DFT results

When cubic NaTaO3 (Pm-3m) is calculated with PBEsol, the energy per atom referenced to the Fd-3m structure is -80.26 meV/atom.